First-principles data

At the CCSD(T)//ωB97X-D3(BJ) level, the gas-phase dissociation MgEt(NH2) → Mg(NH2) + C2H5 (remark: not checked against measurements) shows a bond strength (BDE, 0 K) of 2.45 eV.
At the ωB97X-D3(BJ) level, gaseous CClBr2I (name: dibromochloroiodomethane) shows a zero point energy (ZPE) of 0.215 eV, a lowest harmonic frequency of 126 cm⁻¹ and a highest harmonic frequency of 801 cm⁻¹.